Calculated properties

| Formula | Space group | System | Method | Remark | Result | experiment |
|---|---|---|---|---|---|---|
| Ge2SnS2Se | P3m1, trigonal | - | r2SCAN meta-GGA | doubtful: it relaxed to a cell whose proportions differ from the given one's by over 8% | calculated minimum vertical band gap 0.511 eV | - |
| SrClBr | R-3m, rhombohedral | - | DFT (PBEsol) | - | static dielectric constant κ 8.2 | - |
| wurtzite boron monoarsenide | P6_3mc, hexagonal | at 4 gigapascals | DFT (PBEsol) | - | directionally averaged long-wavelength refractive index 3.103; birefringence (ne − no) 0.097 | BAs (zincblende, F-43m) at ambient pressure: refractive index 3.29 (298 K) |
| RbCu4S3 | P4/mmm | - | PET-OMAD-S (machine-learned potential) | - | VRH shear modulus G 18.64 GPa; Young's modulus (Voigt–Reuss–Hill average) 49.58 GPa; C11 87.14 GPa; C12 26.50 GPa; C13 38.42 GPa; C33 59.53 GPa | - |